First-principles data

Compound & Space group & Functional & Formation energy per atom [eV atom⁻¹] \\
\hline
CuFeNi & P4/nmm & DFT (r2SCAN) & 0.00 \\